Calculated properties

Crystal & Space group & Method & Remark & Energy relative to the composition-weighted average of TaRh2 and TaNi2 in their Immm forms [meV/atom] \\
\hline
Ta2Ni3Rh & Amm2 & MACE-MPA-0 (machine-learned potential) & doubtful: the cell and its end members may not have kept one structure & 7.850 \\